First-principles data

Within M08-SO, ε-MoO3 (uniaxially strained by -1.5% along [100]) is found to have a calculated band-gap energy of 6.0 eV. Experiment gives unstrained MoO3 (Pnma) a band gap of 2.9 eV. Sc2CF2 (space group R-3m) was studied in TASK (remark: doubtful), where its m_h* (harmonic average over directions) equals 1.156 m₀. GaSiO3 (space group P-31m) was studied in r2SCAN, where its m_h* (harmonic average over directions) equals 0.604 m₀. Ga2In3AsSb4 (space group R3m) (ε_biax = +1% in the (0001) plane) was studied in WC, where its cell volume per atom equals 32 Å^3/atom.